Calculated properties

[WC] tetragonal Rh2CoBi (space group I4/mmm): density of states within about 0.2 eV of the Fermi level = 0.566 states/eV per atom, mean Fermi velocity = 3.696 10⁵ m/s, spin polarisation near the Fermi level = -13.90 %, largest spin moment on one atom = 1.630 μB, magnetocrystalline anisotropy (positive for an easy axis) = 0.143 meV/atom, magnetocrystalline anisotropy per volume (positive for an easy axis) = 1.495 MJ/m³